{"compound": "orthorhombic CaIrSn2", "space_group": "Cmcm, orthorhombic", "system": "(010) face", "method": "r2SCAN meta-GGA", "surface energy per unit area [J m-2]": 0.74}
{"compound": "orthorhombic Au3PSe4", "space_group": "Pmn21, orthorhombic", "system": "(010) face", "method": "r2SCAN meta-GGA", "remark": "perhaps lowered by a distortion", "surface energy per unit area [J m-2]": 0.06}
{"compound": "Ti3SnO8", "space_group": "P2", "system": "(11-1) surface", "method": "r2SCAN+U+rVV10", "surface energy per unit area [J m-2]": 1.43}
{"compound": "CdGeO3 ilmenite", "space_group": "R-3", "system": "(2-1-13) surface", "method": "r2SCAN meta-GGA", "surface energy per unit area [J m-2]": 0.97}
{"compound": "monoclinic ordered CuBTe1.5S0.5", "space_group": "C2, monoclinic", "system": "(11-1) face", "method": "r2SCAN meta-GGA", "surface energy per unit area [J m-2]": 0.26}
{"compound": "half-Heusler MgCuBi", "system": "(111) face", "method": "r2SCAN meta-GGA", "surface energy per unit area [J m-2]": 0.89}
{"compound": "tetragonal CuZn2GaTe4", "space_group": "I-42m, tetragonal", "system": "(101) face", "method": "r2SCAN meta-GGA", "surface energy per unit area [J m-2]": 0.44}
{"compound": "NiAs-type MnSb", "system": "(11-23) face", "method": "r2SCAN meta-GGA", "surface energy per unit area [J m-2]": 0.79}
{"compound": "tetragonal Fe5SiB2", "space_group": "I4/mcm, tetragonal", "system": "(102) face", "method": "r2SCAN meta-GGA", "surface energy per unit area [J m-2]": 2.35}
{"compound": "tetragonal CaAg9Al2", "space_group": "I41/amd, tetragonal", "system": "(211) face", "method": "r2SCAN meta-GGA", "surface energy per unit area [J m-2]": 0.97}
{"compound": "trigonal MnVTe3", "space_group": "P-31c, trigonal", "system": "(2-1-12) face", "method": "r2SCAN meta-GGA", "surface energy per unit area [J m-2]": 0.43}
{"compound": "yavapaiite-type BaTi(PO4)2", "system": "(11-2) face", "method": "r2SCAN meta-GGA", "surface energy per unit area [J m-2]": 0.63}
{"compound": "LiCl", "space_group": "P63mc", "system": "(20-21) surface", "method": "r2SCAN meta-GGA", "surface energy per unit area [J m-2]": 0.35}
{"compound": "sulvanite Cu3VS4", "space_group": "P-43m", "system": "(111) surface", "method": "r2SCAN meta-GGA", "remark": "may be polar", "surface energy per unit area [J m-2]": 0.68}
{"compound": "tetragonal V3Cr2", "space_group": "I4/mmm, tetragonal", "system": "(101) face", "method": "r2SCAN meta-GGA", "surface energy per unit area [J m-2]": 2.68}
{"compound": "cubic Ag4(SO4)Te", "space_group": "P213, cubic", "system": "(110) face", "method": "r2SCAN meta-GGA", "surface energy per unit area [J m-2]": 0.47}
{"compound": "zinc-blende GaAs", "space_group": "F-43m", "system": "(331) surface", "lab value": "GaAs (zinc-blende, F-43m): surface energy 0.86 J/m² ((110) face)", "method": "r2SCAN+rVV10", "remark": "may be polar", "surface energy per unit area [J m-2]": 1.13}
{"compound": "GdZnGa", "space_group": "P63/mmc", "system": "(10-13) surface", "method": "r2SCAN meta-GGA", "surface energy per unit area [J m-2]": 1.24}
{"compound": "Gd2CdSe4", "space_group": "Fd-3m", "system": "(111) surface", "method": "r2SCAN+rVV10", "surface energy per unit area [J m-2]": 0.71}
{"compound": "orthorhombic La2MgO4", "space_group": "Cmce, orthorhombic", "system": "(100) face, another cut", "method": "r2SCAN meta-GGA", "remark": "may be polar", "surface energy per unit area [J m-2]": 2.37}
{"compound": "BaAl2Sb2O7", "space_group": "R32", "system": "(10-14) surface", "method": "r2SCAN meta-GGA", "remark": "perhaps lowered by a distortion", "surface energy per unit area [J m-2]": 0.90}
{"compound": "tetragonal CaCuO2", "space_group": "P4/mmm, tetragonal", "system": "(101) face", "method": "r2SCAN meta-GGA", "surface energy per unit area [J m-2]": 1.19}
{"compound": "C15 SrAl2", "system": "(111) face", "method": "r2SCAN meta-GGA", "surface energy per unit area [J m-2]": 0.79}
{"compound": "trigonal MnTi2S6", "space_group": "P-3m1, trigonal", "system": "(0001) face", "method": "r2SCAN meta-GGA", "surface energy per unit area [J m-2]": 0.05}
{"compound": "tetragonal YFe4Al8", "space_group": "I4/mmm, tetragonal", "system": "(101) face", "method": "r2SCAN meta-GGA", "surface energy per unit area [J m-2]": 1.85}
{"compound": "monoclinic Fe3Ir8", "space_group": "C2/m, monoclinic", "system": "(113) face", "method": "r2SCAN meta-GGA", "surface energy per unit area [J m-2]": 2.31}
{"compound": "alpha-Al4SiC4", "system": "(0001) face", "method": "r2SCAN+rVV10", "surface energy per unit area [J m-2]": 1.34}
{"compound": "NaCuS2", "space_group": "Pnnm", "system": "(031) surface", "method": "r2SCAN meta-GGA", "surface energy per unit area [J m-2]": 0.26}
{"compound": "wurtz-stannite Ag2CdGeS4", "system": "(010) face", "method": "r2SCAN+rVV10", "surface energy per unit area [J m-2]": 0.33}
{"compound": "orthorhombic ordered Sr0.5Ca0.5CO3", "space_group": "Pmc21, orthorhombic", "system": "(001) face", "method": "r2SCAN meta-GGA", "remark": "may be polar", "surface energy per unit area [J m-2]": 0.90}
{"compound": "monoclinic La5O2NS4", "space_group": "C2/m, monoclinic", "system": "(31-5) face", "method": "r2SCAN meta-GGA", "surface energy per unit area [J m-2]": 0.84}
{"compound": "spinel LiTi2O4", "space_group": "Fd-3m", "system": "(111) surface", "method": "r2SCAN meta-GGA", "surface energy per unit area [J m-2]": 1.20}